Calculated properties

1. Mn$_{5}$Co$_{6}$Cd (Cmmm): BEEF-vdW average DOS within approximately ±0.4 eV of the Fermi level 0.873 states/eV per atom, spin polarization near E$_{F}$ 51.06 %, largest local magnetic moment (spin contribution) 3.014 μB
2. Nb$_{4}$Ru$_{4}$CN$_{3}$ (Amm2): DFT-HSE06 average DOS within approximately ±0.4 eV of the Fermi level 0.353 states/eV per atom
3. Zr$_{2}$TiTaS$_{8}$ (P$\bar{3}$m1): HSE06+D3(BJ) average DOS within approximately ±0.4 eV of the Fermi level 0.226 states/eV per atom
4. MnAg$_{10}$ (C2/m), keeping the MnPd$_{10}$ lattice: DFT-r2SCAN average DOS within approximately ±0.4 eV of the Fermi level 0.258 states/eV per atom, spin polarization near E$_{F}$ -10.58 %, largest local magnetic moment (spin contribution) 4.059 μB
5. YScTe$_{4}$ (C2): DFT (LDA) average DOS within approximately ±0.4 eV of the Fermi level 0.390 states/eV per atom
6. InSb (Pmna), +3% uniaxial strain along [001], other dimensions held: DFT-HSE06 average DOS within approximately ±0.4 eV of the Fermi level 0.475 states/eV per atom, uniaxial stress σ (positive in tension) 2.749 GPa
7. Cu$_{3}$AsS$_{3}$Se (Ama2): DFT-r2SCAN average DOS within approximately ±0.4 eV of the Fermi level 0.220 states/eV per atom, energy difference ΔE with respect to the Cm ordered configuration 3.297 meV atom⁻¹
8. InGeSb (Cm), keeping the InSnSb lattice: TM average DOS within approximately ±0.4 eV of the Fermi level 0.487 states/eV per atom